Computed values

At the SevenNet-0 (machine-learned potential) level, ScInW2N6 (Pm) (-2% biaxial strain in the (100) plane) shows a volume of 14.0 Å³ per atom.